First-principles data

compound; space group; method; mean Ga-site bond distance (CN = 5) [angstrom]
ScGa2AlO6; #12; HSE06 hybrid DFT; 1.987